La2Sb in I4/mmm, (112) surface
functional: DFT-r2SCAN
surface energy: 0.74 J/m²